tetragonal Tm2Ge2O7 / r²SCAN / Tm 5d orbital occupancy per atom 1.1 / occupied Tm 5d band centre relative to the VBM -2.41 eV / Ge 4s orbital occupancy per atom 0.5 / occupied Ge 4s band centre relative to the VBM -6.60 eV / Ge 4p orbital occupancy per atom 1.0 / occupied Ge 4p band centre relative to the VBM -3.53 eV
PtGeSeS2 [C2/m] / r2SCAN+rVV10 / modulus of elasticity in shear 15.1 GPa / Young's modulus 38.7 GPa / Poisson's ratio (μ) 0.29 / density 6.04 g/cc / bulk modulus under hydrostatic loading 23.6 GPa / universal elastic anisotropy (A_U) 4.4
K3Tb2ErS6 [C2/m] / r2SCAN+rVV10 / Er–S nearest-neighbor distance 2.73 angstrom / Tb–S nearest-neighbor distance 2.76 angstrom / K–S nearest-neighbor distance 3.15 angstrom
MnNiZn2 [Fm-3m] / r²SCAN / reflectance (λ = 450 nm) 43 % / reflectance (λ = 550 nm) 43 % / reflectance (λ = 633 nm) 54 % / reflectance (λ = 650 nm) 56 %